Simulation summary

r2SCAN+rVV10 gives a surface Ni atom (bonded to 4 Si, and to Sn of the adsorbate; 0.1 Å above the adsorbate-free surface's top heavy atom) beside reacted Sn(NMe2)4 (split into C6H18N3Sn (on Ni and Si) and C2H6N (on Si)) on bare NiSi(010), in the setting Pnma, whose b is the shortest axis (coverage 0.44 per nm²) (remark: the thin slab distorts; the surface is metastable, as it has a lower form; other products may be lower) a distance from Ni to its nearest bonded Si neighbour of 2.27 Å, a longest Ni–Si bond of 2.38 Å and a Ni(surface)-Sn(adsorbate) bond distance of 2.53 Å.